{"compound": "monoclinic HfO2", "space_group": "P2_1/c, monoclinic", "system": "Ni replacing Hf, overall spin moment 1 μB when the defect charge is +1, 2 μB when it is 0", "method": "HSE06", "remark": "the same atoms are lower as another defect; the spin is unsure; the host also self-traps holes; such energies were too low in their lab check", "vertical photoionization energy (hole release from charge +1) [eV]": 1.82}